First-principles data

SrY3Zn4 [P4/mmm] by DFT (r2SCAN) -> nearest neighbours (Y–Zn) 3.06 Å, nearest neighbours (Sr–Zn) 3.24 Å